Sb2Si2Te5 [P-3m1] by r2SCAN+D4 -> shear modulus G 25 GPa, elastic modulus 60 GPa